Within HSE06 hybrid DFT, Ce2Co2Si3Ge3 (space group C2) is found to have a cell volume per atom of 16.4 A^3/atom.
TaSnSe4 (space group P2/m) was studied in HSE06+D3(BJ), where its cell volume per atom equals 23.3 A^3/atom.
Within r2SCAN meta-GGA, Mg3S3SeZn (space group R3m) (under biaxial strain of +1.5% in the (11-20) plane) is found to have a cell volume per atom of 23.1 A^3/atom.
Within WC, LaHTeS (space group Pm) is found to have a cell volume per atom of 25.1 A^3/atom.
Within r2SCAN+rVV10, BaCu2GeSe4 (space group I222) (under biaxial strain of -1.5% in the (001) plane) is found to have a cell volume per atom of 25.0 A^3/atom.
La2NiGa (space group R3m) was studied in r2SCAN+SOC, where its cell volume per atom equals 24.8 A^3/atom.
Within GGA-PBEsol, PbSe2Sn (space group P4/mmm) (under biaxial strain of +0.8% in the (001) plane) is found to have a cell volume per atom of 27.8 A^3/atom.
AgAl3P2Se2 (space group P-4m2) was studied in DFT-LDA, where its cell volume per atom equals 21.8 A^3/atom.